Simulation summary

cubic Cr1 V1 (111) (Fd-3m), thickness t = 16.6 Å by HSE06 hybrid DFT -> D(E) averaged from about 0.2 eV below to about 0.2 eV above E_F 0.667 states/eV per atom